DFT results

compound; symmetry; system; functional; remark; result
Y₂IrSi; C2, monoclinic; Au substituting for Ir (AuIr), 1 in 7; r²SCAN; -; "lattice parameter a 4.140 Å; lattice parameter b 10.58 Å; unit-cell parameter c 4.047 Å; average distance from the impurity site to the 2 nearest atoms 2.640 Å; volume change per atom 0.766 %"
cinnabar-type mercuric oxide; -; Mn substituting for Hg (MnHg), 1 in 12; r2SCAN+rVV10; -; "lattice parameter a 3.482 Å; unit-cell parameter c 8.661 Å; average distance from the impurity site to the 2 nearest atoms 1.939 Å; volume change per atom -3.939 %"
Zr3TaS8; R-3m; Nb substituting for Ta, 1 in 4; r2SCAN+rVV10+SOC; -; density of states within about 0.4 eV of the Fermi energy 0.323 states/eV per atom
AuAg₈In₃; P3m1, trigonal; Ni substituting for Ag (NiAg) (site 7 of 8), 1 in 32; GGA-PBEsol; -; density of states within about 0.4 eV of the Fermi energy 0.296 states/eV per atom
MgBeGe₂P₄; C2, monoclinic; -; evGW@r2SCAN; -; median optical excitation energy 5.332 eV
CuAl2-type AgIn₂; -; Ca substituting for In (CaIn), 1 in 16; r²SCAN; -; ΔE_sub -1.27 eV
Ti2TaSi6; C222; -; HSE; -; density of states within about 0.4 eV of the Fermi energy 0.239 states/eV per atom
Zr4Au4AlGa3; P-43m; -; DD-r2SCANH; -; calculated bandgap 1.02 eV
Ni₆In₂C; Fm3̄m, cubic; neutral In monovacancy (VIn), 36-atom cell, from the pure elements; r2SCAN+rVV10; -; energy of formation 2.21 eV
Pt₂Cu₃Al₂; R3m, rhombohedral; neutral Al monovacancy (VAl) (next to 6 Al, 3 Cu and 3 Pt), 28-atom cell, from the pure elements; r²SCAN; -; energy of formation 1.41 eV
Po; R-3m; neutral Ar interstitial, 32-atom cell, from the pure elements; r²SCAN; doubtful: it includes the strain energy of another functional's geometry; energy of formation 3.11 eV
L12 PdCu3; Pm-3m; Bi substituting for Cu, 1 in 24; r²SCAN; -; density of states within about 0.4 eV of the Fermi energy 0.276 states/eV per atom
Ga₃Al₂As₄Sb(010) surface; Cm, monoclinic; 6.1 Å film; GGA-PBEsol; -; surface energy σ 0.73 J m-2
Hf₂PtAu(100) surface; P2₁/m, monoclinic; 10.2 Å film; DFT-LDA; -; electron work function 3.70 eV
YTa₃N₆; P2₁/m, monoclinic; P substituting for N (PN) (site 6 of 6), 1 in 24; DFT-LDA; doubtful: it includes the strain energy of another functional's geometry; ΔE_sub 4.04 eV
Pt₄Sn; C2/c, monoclinic; neutral Pt antisite on the Sn site (PtSn), 30-atom cell; r2SCAN+SOC; -; density of states within about 0.4 eV of the Fermi energy 0.697 states/eV per atom